Computed values

ScZrN2 (space group R-3m), (10-14) surface; PET-MAD, on structures that it relaxed and DFT didn't (remark: on (10−14), O next to Zr, H to N and Zr); energy barrier for H2O(ads) dissociation from a machine learning force field (MLFF), with structures optimised by the same model: 0.23 eV; transition-state energy for H2O dissociation (MLIP energies and geometries): -0.47 eV